crystal; symmetry; case; method; remark; result
MgCdZnTe2Se; C2; -; DFT-PBEsol; doubtful; "average high-frequency dielectric constant 7.391; long-wavelength refractive index n_∞ averaged over polarisation directions 2.719"
tetragonal AgCuAl2Se4; #82; -; DFT-PBEsol; doubtful; "average high-frequency dielectric constant 8.002; long-wavelength refractive index n_∞ averaged over polarisation directions 2.829"
tetragonal ordered CuGa0.5Al0.5S2; #121; -; DFT-PBEsol; doubtful; "average high-frequency dielectric constant 7.702; long-wavelength refractive index n_∞ averaged over polarisation directions 2.775"
rhombohedral Cd4Zn3S6Se; #160; -; DFT-PBEsol; doubtful; "average high-frequency dielectric constant 6.619; long-wavelength refractive index n_∞ averaged over polarisation directions 2.573"
LuNbO4; P4/nbm; -; DFT-r2SCAN; -; "average high-frequency dielectric constant 4.725; long-wavelength refractive index n_∞ averaged over polarisation directions 2.174; birefringence (n_e − n_o) 0.062"
NaLiRaSnSe4; I-4; -; DFT-PBEsol; -; "average high-frequency dielectric constant 5.861; long-wavelength refractive index n_∞ averaged over polarisation directions 2.421; birefringence (n_e − n_o) -0.017"
rhombohedral SrCdSn2O6; #146; -; DFT-PBEsol; -; "average high-frequency dielectric constant 4.460; long-wavelength refractive index n_∞ averaged over polarisation directions 2.112; birefringence (n_e − n_o) -0.062"
triclinic RbAlBr6; #1; -; DFT-PBEsol; -; "average high-frequency dielectric constant 3.001; long-wavelength refractive index n_∞ averaged over polarisation directions 1.732"
orthorhombic Pb3CaTe4; #65; -; DFT-PBEsol; doubtful; "average high-frequency dielectric constant 18.73; directionally averaged lattice thermal conductivity κ_L at 300 K 2.085 W/(m K); average lattice thermal conductivity of the isotopically pure crystal at 300 K 2.094 W/(m K); long-wavelength refractive index n_∞ averaged over polarisation directions 4.327"
tetragonal Rb5NaO2Te; #123; -; DFT-PBEsol; doubtful; "average high-frequency dielectric constant 3.824; long-wavelength refractive index n_∞ averaged over polarisation directions 1.956"
orthorhombic SrScAgSe3; #63; -; DFT-PBEsol; doubtful; "average high-frequency dielectric constant 9.124; long-wavelength refractive index n_∞ averaged over polarisation directions 3.021"
monoclinic CsInCl2; #15; on the lattice of CsInBr2; DFT-PBEsol; -; "average high-frequency dielectric constant 3.139; long-wavelength refractive index n_∞ averaged over polarisation directions 1.772"
tetragonal Rb2NaTiOF5; #107; -; r²SCAN+D3(BJ); -; "average high-frequency dielectric constant 2.324; long-wavelength refractive index n_∞ averaged over polarisation directions 1.525; birefringence (n_e − n_o) 0.045"
Al2S2Te; I41md; -; AK13; -; "average high-frequency dielectric constant 4.402; long-wavelength refractive index n_∞ averaged over polarisation directions 2.098; birefringence (n_e − n_o) -0.052"
tetragonal PbF4; #141; -; EV93; -; "average high-frequency dielectric constant 3.113; long-wavelength refractive index n_∞ averaged over polarisation directions 1.764"
monoclinic Y2ScAg3O6; #12; -; r²SCAN+D3(BJ); -; "average high-frequency dielectric constant 4.860; long-wavelength refractive index n_∞ averaged over polarisation directions 2.204"
tetragonal CsAlF4; #123; -; r²SCAN+D4; -; "average high-frequency dielectric constant 2.187; long-wavelength refractive index n_∞ averaged over polarisation directions 1.479; birefringence (n_e − n_o) -0.025"
Na2Li2SnO4; C2/m; -1.5% uniaxial strain along [100]; r²SCAN+D3(BJ); -; "average high-frequency dielectric constant 2.965; long-wavelength refractive index n_∞ averaged over polarisation directions 1.722"
cubic NbRhPb; #216; -; DFT-PBEsol; doubtful; "average high-frequency dielectric constant 25.73; directionally averaged lattice thermal conductivity κ_L at 300 K 12.16 W/(m K); average lattice thermal conductivity of the isotopically pure crystal at 300 K 12.20 W/(m K); long-wavelength refractive index n_∞ averaged over polarisation directions 5.072"
orthorhombic ordered Zn0.5Mg0.5O; #59; -; DFT-r2SCAN; -; "average high-frequency dielectric constant 3.758; long-wavelength refractive index n_∞ averaged over polarisation directions 1.939"
Mg3CdTeS3; R3m; -; DFT-PBEsol; -; "average high-frequency dielectric constant 5.114; long-wavelength refractive index n_∞ averaged over polarisation directions 2.261; birefringence (n_e − n_o) 0.028"
monoclinic CaPbCdO2ICl; #8; -; DFT-PBEsol; -; "average high-frequency dielectric constant 4.929; long-wavelength refractive index n_∞ averaged over polarisation directions 2.220"
tetragonal Zr3GeO8; #121; -; DFT-PBEsol; -; "average high-frequency dielectric constant 5.253; long-wavelength refractive index n_∞ averaged over polarisation directions 2.292; birefringence (n_e − n_o) -0.091"
tetragonal InGaTe5; #82; -; DFT-PBEsol; doubtful; "average high-frequency dielectric constant 16.84; long-wavelength refractive index n_∞ averaged over polarisation directions 4.104"
orthorhombic Be4Se3O; #38; -; DFT-PBEsol; doubtful; "average high-frequency dielectric constant 5.827; long-wavelength refractive index n_∞ averaged over polarisation directions 2.414"
monoclinic BaSiP2O8; #12; -3% uniaxial strain along [010]; AK13; -; "average high-frequency dielectric constant 2.600; long-wavelength refractive index n_∞ averaged over polarisation directions 1.613"
Ca3Al2As4; C2/c; -; DFT-r2SCAN; -; "average high-frequency dielectric constant 8.442; long-wavelength refractive index n_∞ averaged over polarisation directions 2.905"
monoclinic K2NaH2F; #8; -1.2% biaxial strain in the (001) plane; r²SCAN+D3(BJ); -; "average high-frequency dielectric constant 2.429; long-wavelength refractive index n_∞ averaged over polarisation directions 1.558"
monoclinic Na2CdSnS3Se; #8; -; DFT-PBEsol; doubtful; "average high-frequency dielectric constant 4.817; long-wavelength refractive index n_∞ averaged over polarisation directions 2.195"
Al2Se5; I4/m; -; DFT (LDA); -; "average high-frequency dielectric constant 10.65; long-wavelength refractive index n_∞ averaged over polarisation directions 3.264"
monoclinic Zn3SSeTe; #8; +1.12% shear strain between [001] and [010]; DFT-PBEsol; doubtful; "average high-frequency dielectric constant 7.644; long-wavelength refractive index n_∞ averaged over polarisation directions 2.765"
GaAl4Sb5; Cm; -; DFT-PBEsol; doubtful; "average high-frequency dielectric constant 12.89; long-wavelength refractive index n_∞ averaged over polarisation directions 3.591"